DFT results

DFT (PBEsol) predicts that Ga2Se2Te (space group No. 109) (under biaxial strain of +4.5% in the (100) plane) has a total energy per atom referenced to zero strain of 17.44 meV atom⁻¹ and an average in-plane stress (σxx + σyy)/2 (tensile > 0) of 2.082 GPa.

PET-OMat-S (machine-learned potential) gives delta-HfN (under biaxial strain of +1% in the (111) plane) a total energy per atom referenced to zero strain of 2.894 meV atom⁻¹ and an average in-plane stress (σxx + σyy)/2 (tensile > 0) of 3.954 GPa.

r2SCAN meta-GGA predicts that ordered In0.5Al0.5N (space group No. 31) (+1.6% uniaxial strain parallel to [010]) has a total energy per atom referenced to zero strain of 2.483 meV atom⁻¹ and a uniaxial stress (tension positive) of 4.031 GPa.

PET-OMAD-S+D3(BJ) (machine-learned potential) gives Sn3S2Se4 (space group No. 164) (under biaxial strain of +4.5% in the (0001) plane) (remark: doubtful: it relaxed to a cell whose proportions differ from the given one's by over 8%) a total energy per atom referenced to zero strain of 24.27 meV atom⁻¹ and an average in-plane stress (σxx + σyy)/2 (tensile > 0) of 3.532 GPa.

r2SCAN meta-GGA gives the zinc aluminum selenide ZnAl2Se4 (space group No. 121) (under biaxial strain of +1% in the (110) plane) a total energy per atom referenced to zero strain of 1.605 meV atom⁻¹ and an average in-plane stress (σxx + σyy)/2 (tensile > 0) of 1.055 GPa.

GFN1-xTB (tight binding) predicts that BN (space group P-6m2) (-4.5% uniaxial strain along [1-100]) has a total energy per atom referenced to zero strain of 47.52 meV atom⁻¹ and a uniaxial stress (tension positive) of -36.83 GPa.

PET-OMat-S (machine-learned potential) gives Sn2AsS (space group R-3m) (-1.2% uniaxial strain along [11-20]) a total energy per atom referenced to zero strain of 0.716 meV atom⁻¹ and a uniaxial stress (tension positive) of -0.760 GPa.

MS-B86bl predicts that zinc-blende GaN (space group F-43m) (+3% uniaxial strain along [111], other dimensions held) has a total energy per atom referenced to zero strain of 8.827 meV atom⁻¹ and a uniaxial stress (tension positive) of 9.851 GPa.

DFT (PBEsol) gives intermetallic LiZrRhSn (space group No. 216) (under biaxial strain of -1.5% in the (001) plane) a total energy per atom referenced to zero strain of 4.783 meV atom⁻¹ and an average in-plane stress (σxx + σyy)/2 (tensile > 0) of -3.055 GPa.

MACE-MPA-0 (machine-learned potential) gives β-NaFeO2-type MgSiN2 (+2.4% strain along the [100] axis, no transverse cell relaxation) a total energy per atom referenced to zero strain of 5.553 meV atom⁻¹ and a uniaxial stress (tension positive) of 6.750 GPa.

r2SCAN meta-GGA predicts that ordered MgSe0.5Te0.5 (space group No. 122) (under biaxial strain of +0.75% in the (100) plane) has a total energy per atom referenced to zero strain of 0.430 meV atom⁻¹ and an average in-plane stress (σxx + σyy)/2 (tensile > 0) of 0.311 GPa.

rVV10 predicts that Te2Se (space group No. 186) (+2% uniaxial strain parallel to [1-100]) has a total energy per atom referenced to zero strain of 1.665 meV atom⁻¹ and a uniaxial stress (tension positive) of 0.843 GPa.

r2SCAN meta-GGA predicts that Ag2Ga2S3Te (space group No. 5) (under biaxial strain of +0.75% in the (010) plane) has a total energy per atom referenced to zero strain of 0.520 meV atom⁻¹ and an average in-plane stress (σxx + σyy)/2 (tensile > 0) of 0.472 GPa.

PET-MAD-S 1.6 (machine-learned potential) predicts that intermetallic TiWCu (space group No. 129) (under biaxial strain of +2.4% in the (110) plane) has a total energy per atom referenced to zero strain of 16.12 meV atom⁻¹ and an average in-plane stress (σxx + σyy)/2 (tensile > 0) of 7.116 GPa.

MEAM (force field) predicts that L12 TiPd3 (space group Pm-3m) (+3% uniaxial strain along [111]) has a total energy per atom referenced to zero strain of 7.859 meV atom⁻¹ and a uniaxial stress (tension positive) of 5.579 GPa.

SevenNet-0 (machine-learned potential) predicts that MgCN2 (space group R-3m) (+1% biaxial strain in the (11-20) plane) has a total energy per atom referenced to zero strain of 1.702 meV atom⁻¹ and an average in-plane stress (σxx + σyy)/2 (tensile > 0) of 2.417 GPa.